DFT results

Within harmonic transition-state theory on RPBE//rev-vdW-DF2, the decomposition of chemisorbed or physisorbed CH<sub>3</sub>CCH to surface-bound CH<sub>2</sub>CCH and H on Hf/N-terminated HfN(100) is found to have a log10 of the forward rate constant in s⁻¹ at 200 °C of -2.0, a log10 of the forward rate constant in s⁻¹ at 300 °C of 0.5, a log10 of the forward rate constant in s⁻¹ at 400 °C of 2.2, a lg(k<sub>rev</sub>/s⁻¹) at 300 °C, site-normalised, unit coverages of -1.6 and a log10 of the reaction probability per gas-surface collision at 300 °C of -6.0.
the reaction Ir(CH2CHCHCH2)(Cp)* → Ir(CH2CHCCH2)(Cp)* + H* on Ir(211) precovered with 1.6 (Cp) per nm² (A = 1.82 nm²) was studied in harmonic transition-state theory on rev-vdW-DF2 (remark: this method missed its lab check on clean surfaces' barriers; may be too fast, as any rise to the separated fragments isn't counted), where its log10 of the forward rate constant in s⁻¹ at 200 °C equals 4.2, its log10 of the forward rate constant in s⁻¹ at 300 °C equals 5.7, its log10 of the forward rate constant in s⁻¹ at 400 °C equals 6.7 and its log₁₀ of the reaction probability per gas-surface collision at 300 °C, without blocking by the layer equals 0.0.
Within harmonic transition-state theory on rev-vdW-DF2, the reaction Al(CH3CH(CH2)CH3)(acac)* → Al(acac)* + CH3CH(CH2)CH3* on Al-terminated Ni2Al3(10-11) (acac: acetylacetonate) (remark: this method missed its lab check on barriers) is found to have a log10 of the forward rate constant in s⁻¹ at 200 °C of 0.8, a log10 of the forward rate constant in s⁻¹ at 300 °C of 2.9, a log10 of the forward rate constant in s⁻¹ at 400 °C of 4.5 and a lg(k<sub>rev</sub>/s⁻¹) at 300 °C, site-normalised, unit coverages of 4.7.
the reaction Ta(CH3)2(NH)Cl* → Ta(CH3)2Cl* + NH* on N-terminated ε-TaN(10-11) was studied in harmonic transition-state theory on r2SCAN+rVV10//rev-vdW-DF2 (remark: the same calculation in rev-vdW-DF2 missed its lab check on barriers), where its log10 of the forward rate constant in s⁻¹ at 200 °C equals 4.2, its log10 of the forward rate constant in s⁻¹ at 300 °C equals 5.7, its log10 of the forward rate constant in s⁻¹ at 400 °C equals 6.7 and its lg(k<sub>rev</sub>/s⁻¹) at 300 °C, site-normalised, unit coverages equals 8.0.
the loss of one I atom from adsorbed MoI<sub>4</sub> to the Mo(110) surface, leaving MoI<sub>3</sub>* and I*, at an aluminum precoverage of 14.3 atoms per nm² (A = 1.12 nm²) was studied in harmonic transition-state theory on rev-vdW-DF2 (remark: this method missed its lab check on clean surfaces' barriers; may be too fast, as any rise to the separated fragments isn't counted), where its log10 of the forward rate constant in s⁻¹ at 200 °C equals 9.5, its log10 of the forward rate constant in s⁻¹ at 300 °C equals 10.0, its log10 of the forward rate constant in s⁻¹ at 400 °C equals 10.4 and its log10 of the reaction probability per gas-surface collision at 300 °C equals 0.0.
the reaction SiClF* → SiCl* + F* on Co/Si-terminated CoSi2(110) was studied in harmonic transition-state theory on rev-vdW-DF2 (remark: this method missed its lab check on barriers), where its log10 of the forward rate constant in s⁻¹ at 200 °C equals 5.7, its log10 of the forward rate constant in s⁻¹ at 300 °C equals 6.9, its log10 of the forward rate constant in s⁻¹ at 400 °C equals 7.7 and its lg(k<sub>rev</sub>/s⁻¹) at 300 °C, site-normalised, unit coverages equals 4.6.
the dissociation of adsorbed SiFI<sub>2</sub> into adsorbed SiFI and I on Mo/Si-terminated tetragonal MoSi<sub>2</sub>(110) was studied in harmonic transition-state theory on r2SCAN+rVV10//rev-vdW-DF2 (remark: the same calculation in rev-vdW-DF2 missed its lab check on barriers), where its log10 of the forward rate constant in s⁻¹ at 200 °C equals 10.6, its log10 of the forward rate constant in s⁻¹ at 300 °C equals 10.9, its log10 of the forward rate constant in s⁻¹ at 400 °C equals 11.2 and its lg(k<sub>rev</sub>/s⁻¹) at 300 °C, site-normalised, unit coverages equals 12.6.
Within harmonic transition-state theory on optB88-vdW//rev-vdW-DF2, the reaction Al(CH3CH(CH2)CH3)(acac)* → Al(CH3CH(CH2)CH3)* + acac* on Al-terminated NiAl(100) (acac: acetylacetonate) (remark: the same calculation in rev-vdW-DF2 missed its lab check on barriers) is found to have a log10 of the forward rate constant in s⁻¹ at 200 °C of 2.8, a log10 of the forward rate constant in s⁻¹ at 300 °C of 4.7, a log10 of the forward rate constant in s⁻¹ at 400 °C of 6.0 and a lg(k<sub>rev</sub>/s⁻¹) at 300 °C, site-normalised, unit coverages of 4.9.
Al–Cl bond scission in adsorbed Al(N(CH<sub>3</sub>)<sub>2</sub>)Cl on Al-terminated D023-ZrAl<sub>3</sub>(110), giving Al(N(CH<sub>3</sub>)<sub>2</sub>)* + Cl* was studied in harmonic transition-state theory on RPBE//rev-vdW-DF2, where its log10 of the forward rate constant in s⁻¹ at 200 °C equals 6.4, its log10 of the forward rate constant in s⁻¹ at 300 °C equals 7.5, its log10 of the forward rate constant in s⁻¹ at 400 °C equals 8.2 and its lg(k<sub>rev</sub>/s⁻¹) at 300 °C, site-normalised, unit coverages equals 11.2.
the reaction SiHCl3* → SiHCl2* + Cl* on Si-terminated C54-TiSi2(111) precovered with 3.9 (Cp) per nm² (A = 1.82 nm²) was studied in harmonic transition-state theory on optB88-vdW//rev-vdW-DF2 (remark: the same calculation in rev-vdW-DF2 missed its lab check on clean surfaces' barriers; the layer has a lower arrangement that the search missed), where its log10 of the forward rate constant in s⁻¹ at 200 °C equals -9.1, its log10 of the forward rate constant in s⁻¹ at 300 °C equals -5.4, its log10 of the forward rate constant in s⁻¹ at 400 °C equals -2.9 and its log₁₀ of the reaction probability per gas-surface collision at 300 °C, without blocking by the layer equals -17.1.
CH<sub>3</sub>OH* → CH<sub>3</sub>O* + H* on Al/Cu-terminated θ-CuAl<sub>2</sub>(101) was studied in harmonic transition-state theory on optB88-vdW//rev-vdW-DF2 (remark: the same calculation in rev-vdW-DF2 missed its lab check on barriers), where its log10 of the forward rate constant in s⁻¹ at 200 °C equals 10.3, its log10 of the forward rate constant in s⁻¹ at 300 °C equals 10.7, its log10 of the forward rate constant in s⁻¹ at 400 °C equals 11.1, its lg(k<sub>rev</sub>/s⁻¹) at 300 °C, site-normalised, unit coverages equals 1.5 and its log10 of the reaction probability per gas-surface collision at 300 °C equals -0.1.
Within harmonic transition-state theory on RPBE//rev-vdW-DF2, the reaction Ti(CH3)2Cp2* → Ti(CH2)(CH3)Cp2* + H* on Si/Ti-terminated Ti5Si3(0001) (remark: the program warned about an electronic state; only an estimate, as no saddle converged) is found to have a log10 of the forward rate constant in s⁻¹ at 200 °C of 2.0, a log10 of the forward rate constant in s⁻¹ at 300 °C of 3.9, a log10 of the forward rate constant in s⁻¹ at 400 °C of 5.3 and a log10 of the reaction probability per gas-surface collision at 300 °C of -13.0.